Q: What does DFT-PBEsol give for Rb₄PtP₂ (#12)?
A: The cell volume per atom is 36.6 A^3/atom.

Task: estimate the PET-OMAD-S (machine-learned potential) result for WRh8 (I4/mmm).
Answer: cell volume per atom 13.7 A^3/atom

Q: What does DFT-r2SCAN give for CsCdBr₂Cl (#123)?
A: The cell volume per atom is 32.4 A^3/atom.

Task: estimate the PET-OMat-S (machine-learned potential) result for In3Te2SeS (P-1).
Answer: cell volume per atom 28.5 A^3/atom

Q: What does r2SCAN+rVV10 give for SnFBr (#11)?
A: The cell volume per atom is 25.3 A^3/atom.

Q: What does rVV10 give for InSe₃ (#1)?
A: The cell volume per atom is 29.8 A^3/atom.

Q: What does DFT-PBEsol give for CsRb₂Ag₃As₂ (#166)?
A: The cell volume per atom is 29.6 A^3/atom.

Q: What does DFT-HSE06 give for Co₄Ni (#87) (remark: doubtful: the cell isn't fully relaxed)?
A: The cell volume per atom is 11.5 A^3/atom.

Q: What does DFT-r2SCAN give for Ca2LaInS4 (P2/m)?
A: The cell volume per atom is 25.6 A^3/atom.

Q: What does DFT-r2SCAN give for Mg₆CuZn (#139)?
A: The cell volume per atom is 19.4 A^3/atom.

Task: estimate the DFT-PBEsol result for NbMoN (#129).
Answer: cell volume per atom 12.2 A^3/atom

Task: estimate the r2SCAN-L result for Cs₂TaBr₄I₂ (#139).
Answer: cell volume per atom 37.9 A^3/atom

Task: estimate the MACE-MPA-0 (machine-learned potential) result for Sc₂BiO₂ (#139).
Answer: cell volume per atom 17.3 A^3/atom

Task: estimate the DFT-r2SCAN result for Zr₃GaC (#63).
Answer: cell volume per atom 17.8 A^3/atom

Q: What does MACE-MPA-0 (machine-learned potential) give for AgInSn (#160)?
A: The cell volume per atom is 24.0 A^3/atom.

Q: What does DFT-r2SCAN give for Nb₄Ru₅Co (#12)?
A: The cell volume per atom is 15.0 A^3/atom.